diamond cubic Si (Fd-3m), As on Si's site next to Te on Si's site, charge +1, atom: Si with 3 Si at 2.33 to 2.35 Å and 1 Te at 2.59 Å, 2.6 Å from the defect by HSE06 ΔSCF on r2SCAN geometries (remark: such values missed their lab check; one k-point can split like atoms by about 0.3 eV; the frozen core may make Si's shifts 10 to 20% too large) -> Si 2p XPS chemical shift relative to the defect-free host 0.85 eV
indium gallium oxide (amorphous, 1 In per 2 Ga), In atom (neighbours O at 2.07, 2.15, 2.19, 2.20, 2.32 and 2.45 Å; nearest metal Ga at 3.00 Å; 4.17 Å from the defect) at an O vacancy (charge +1; the missing O was bonded to 1 In and 3 Ga; nearest metals Ga at 2.1 Å, In at 2.1 Å, Ga at 2.2 Å, Ga at 2.4 Å and Ga at 3.2 Å) by r²SCAN (remark: not checked against measurements; a learned potential made the glass; it may ionize in a larger cell; this method's Ga and In couplings were 30 to 70% too small in two measured radicals; the isotropic part lacks core polarization; this form is never the stable one in HSE06) -> ¹¹⁵In isotropic hyperfine coupling constant 94.3 MHz, smallest-magnitude principal value of the ¹¹⁵In hyperfine tensor 92.5 MHz, ¹¹⁵In hyperfine coupling tensor principal component (intermediate in magnitude) 92.8 MHz, largest-magnitude principal value of the ¹¹⁵In hyperfine tensor 97.6 MHz
gas-phase reaction CoO → Co + O by r2SCAN+rVV10//PBE0-D3(BJ) (remark: not checked against measurements) -> reaction enthalpy at 298 K 438.3 kJ/mol
Ga₂O₃ with an amorphous structure, Ga atom (bonded to 5 O; 3.86 Å from the defect) at an O vacancy holding one H (charge -1; as H on metal; the missing O was bonded to 4 Ga; nearest metals Ga at 1.2 Å, Ga at 1.5 Å, Ga at 3.2 Å, Ga at 3.4 Å and Ga at 3.4 Å) by r²SCAN (remark: such values missed their lab check; a learned potential made the glass; metals trap two of the electrons, and in HSE06 such forms are almost never as stable as charge +1) -> quadrupole interaction constant C_Q of the ⁷¹Ga nucleus 14.2 MHz, asymmetry parameter of the nuclear quadrupole interaction 0.74
Cl substituting for W at the coincidence interface of tetragonal WSi2(110) with N-terminated TiN(111), one solute atom per 0.71 nm², matched at 4:9 surface cells, rotated by 0.2°, TiN strained by 1.2% and 0.4% by r²SCAN (remark: not checked against measurements; an idealized interface, with no sites tried inside the TiN; the solute relaxes over 1 Å off that site) -> E_seg,min (from a substitutional site in bulk WSi₂, negative if bound) -4.91 eV
an isolated pair of neutral Si and Se atoms, lowest electronic state found by scalar-relativistic r2SCAN -> highest occupied one-electron energy level at an internuclear separation of 0.5 Å -2.23 eV, highest occupied one-electron energy level at an internuclear separation of 0.6 Å -1.92 eV, highest occupied one-electron energy level at an internuclear separation of 0.7 Å -2.89 eV, highest occupied one-electron energy level at an internuclear separation of 0.8 Å -3.22 eV, highest occupied one-electron energy level at an internuclear separation of 0.9 Å -3.47 eV, highest occupied one-electron energy level at an internuclear separation of 1 Å -3.79 eV
the reaction Mo(N(CH3)2)2(NH2)* → Mo(HN(CH3)2)(N(CH3)2)(NH)* on Mo/N-terminated β-Mo2N(001) by optB88-vdW//rev-vdW-DF2 (remark: the same calculation in rev-vdW-DF2 missed its lab check) -> intrinsic activation energy of the surface step, from the adsorbed reactant 1.17 eV
gaseous MeC≡CMe⁺, doublet, cation of: 2-butyne by ωB97X-D3(BJ) -> length of the shortest C-H bond 1.093 Å, maximum C–H bond length 1.106 Å, shortest carbon–carbon bond length 1.244 Å, d_max(C–C bond) 1.428 Å
TiN (100), bare, reaction MoOCl4 → MoOCl3* + Cl* at a full inhibitor layer of acetylacetone (enol) (bound by Hacac → C5H7O2* + ½ H2; 3.4 per nm²), at a gas pressure of 10 Pa, in a 1.78 nm² simulation cell by transition-state theory on r2SCAN+rVV10 (remark: not checked against measurements; each molecule is taken to wait as the bound ion; its electronic state is in doubt; the adsorbed precursor is ionized, so this holds only at about one per cell; with estimated vibrations) -> Arrhenius Ea of the reaction from the adsorbed state at 400 °C 1.60 eV, log10 of the prefactor of the reaction from the adsorbed state in s⁻¹ at 400 °C 10.9, decadic logarithm of the rate coefficient in s⁻¹ for reaction out of the adsorbed state at 400 °C -1.1, log10 of forward reaction events per site per second at 400 °C, disregarding the reverse reaction -1.1
amorphous-like RuO₂ layer on Ru(0001) with 3.8 surface OH per nm² (modelling Ru's native oxide), reaction O-H* + SiMe3(NMe2) → O-SiMe3* + HNMe2 (SiMe3(NMe2) = (dimethylamino)trimethylsilane), 1.57 nm² surface unit cell by rev-vdW-DF2//r2SCAN+rVV10 (remark: r2SCAN+rVV10 missed its lab check on barriers; a structure isn't fully relaxed; its electronic state is in doubt; one patch of a glass that a learned potential made; other bonds change too) -> transition-state energy relative to the separated reactants -0.45 eV
(0001)-oriented wurtzite-type Al₀.₆₇Sc₀.₃₃N between Hf(0001) electrodes at zero bias, single-domain film 8 cation planes thick, less abundant cation ordered in zigzag chains, hexagonal close-packed hafnium strained to match the film by PBEsol in Quantum ESPRESSO on r2SCAN+rVV10 geometries (remark: not checked against measurements; an interface reacted; a band edge is near the Fermi level in r2SCAN+rVV10, so carriers may spill into the film) -> E⊥ in the film (normal to the film plane, negative if opposing P) 3.9 MV/cm
amorphous HfO2 with 6.7 OH per nm², HfCl4 adsorbed on a full inhibitor layer of acetylacetone (enol) (bound by Hacac + OH* → C5H7O2* + H2O; 3.3 per nm²), 1.19 nm² cell by transition-state theory on optB88-vdW//r2SCAN+rVV10 (remark: not checked against measurements; one patch of a glass that a learned potential made; the adsorbed precursor has a lower state, perhaps behind a barrier; with estimated vibrations) -> log10 of the first-order rate constant for molecular desorption in s⁻¹ at 150 °C 11.5, log10 of the first-order rate constant for molecular desorption in s⁻¹ at 250 °C 12.9
sapphire (Al₂O₃), indium atom occupying an aluminum lattice site, charge -1, spin 1/2, about C3 symmetry, nucleus: O with 3 Al at 1.80 to 1.90 Å and 1 In at 2.10 Å, 2.1 Å from the atom with the most spin, mean of 3 alike by r2SCAN on HSE06 geometries (remark: this charge is never the stable one) -> net spin within the atom's Voronoi cell 0.107 electrons
the reaction TiCpCl3* + H* → TiCl3* + CpH* on Al-terminated γ-TiAl(110) by rev-vdW-DF2 (remark: this method missed its lab check; the path may rise further; only an estimate, as no saddle converged) -> ETS − EIS, with the reactants adsorbed separately as the initial state 0.86 eV
zinc-blende AlAs (F4̄3m, cubic), chlorine atom occupying an arsenic lattice site, chemical potentials referenced to the elemental phases by rev-vdW-DF2 with HSE06 band edges (remark: not checked against measurements) -> midgap formation energy 0.74 eV, ground-state defect charge for EF − EV = Eg/2 2 e
low-density amorphous structure of InGaZnO₄ at 5.24 grams per cubic centimetre, O atom (of a hydroxyl; neighbours In at 2.11 Å (which has 5 O), Zn at 2.17 Å (4 O), Zn at 2.19 Å (4 O); H at 0.973 Å; 0.97 Å from the defect) at interstitial H (charge +1; as a hydroxyl; nearest metals In at 2.6 Å, Zn at 2.7 Å, Zn at 2.7 Å, Zn at 2.7 Å and Ga at 3.3 Å) by LAK ΔSCF on r2SCAN geometries (remark: a learned potential made the glass; without the cell's charged background, about 0.2 eV higher per unit of positive charge) -> O 1s core-level shift (CLS) from the mean O binding energy in the pristine film 2.14 eV
Cu (Fm3̄m, cubic), Bi on Cu's site at the extrinsic stacking fault on (111) by PBEsol on r2SCAN geometries (remark: not checked against measurements) -> segregation energy at the site closest to the fault plane (negative = bound) -0.135 eV
magnesium-doped tetragonal Hf₀.₅Zr₀.₅O₂ (space group P42/nmc) with Mg on 3.12% of its cation sites and compensating vacancies on 1.56% of its O sites, εxx = εyy = 0% referred to the polar phase's (111) plane, this phase's own lowest-energy orientation, one SQS realization, Zr₁₆Hf₁₅MgO₆₃ by HSE06 on r2SCAN+rVV10 geometries (remark: the same calculation in r2SCAN+rVV10 missed its lab check) -> energy above the polar Pca2_1 film 39.8 meV per formula unit
silicon nitride wet-etch step in which H2O cleaves the Si-N bond of the model cluster SiF₃-NHSiH₃ in aqueous solution, 3 additional explicit water molecules, pure water, associative mechanism by ωB97M-V/SMD//B3LYP-D4 (remark: this method missed its lab check; in ωB97M-V/SMD it lies below a neighboring minimum, so is no barrier from that side) -> ΔG of TS2 vs. separated reactants (H transfer, 25 °C) 6.7 kJ/mol
OH-covered wurtzite CoO(0001) (5.7 bridging OH/nm²) as a model for the native oxide on Co, full inhibitor layer of butanethiol (bound by BuSH + OH* → C4H9S* + H2O), in-plane cell area 1.40 nm², areal density of 5.7 molecules/nm² by r2SCAN+rVV10 -> largest gap diameter with the least tightly bound molecule missing 1.8 Å, surface coverage θ from the molecules' van der Waals radii 0.99, largest gap diameter 0.4 Å, average elevation of the molecules' outermost atoms above the surface 6.3 Å
HfZrO₄ (Pc, monoclinic), fluorine atom occupying an oxygen lattice site, alloy with ordered site occupancies, energetically preferred defect structure taken separately for each charge by HSE (remark: not checked against measurements) -> (0/1-) charge transition level above the VBM 5.34 eV, pressure derivative of the (0/-1) level position above the valence-band maximum 11 meV/GPa, pressure coefficient of EC − ε(0/-1) 0 meV/GPa
Mo monomer at an A step (square microfacet) on Rh(111) by GGA-PBEsol (remark: the adatom is metastable, as it's lower once it enters or rearranges the surface) -> distance to the nearest Rh atom at the step's foot 2.39 Å, Bader charge at the step's foot 0.79 e, Hirshfeld local magnetic moment magnitude at the bottom of the step 0.00 μB
elementary step TiCl₄* + AlCl₃* → AlCl₄* + TiCl₃* on Al-terminated Al₃Ti(110) by RPBE//rev-vdW-DF2 (remark: the program warned about an electronic state; close to its periodic image, so may depend on the cell's size; only an estimate, as no saddle converged) -> ETS − EIS, with the reactants adsorbed separately as the initial state 1.34 eV
clean AlN(101̄0) slab, C atom (bonded to 3 H and N; C-N 1.45 Å; one of 2 alike) of intact adsorbed SiH(NMe2)3, adsorbate coverage of 1.08 per nm² by r2SCAN ΔSCF on r2SCAN+rVV10 geometries (remark: not checked against measurements; at best metastable, as a reacted form is lower) -> chemical shift ΔEb of the C 1s core level relative to C with 3 H and one N as bonded neighbours in an isolated HSi(NMe2)3 molecule 1.30 eV, C 1s BE shift (initial-state only, vs. C bound to 3 H and N in (Me2N)3SiH gas) 2.14 eV, final-state (screening) part of the C 1s shift (relative to C bonded to 3 H and N in gaseous SiH(NMe2)3) -0.84 eV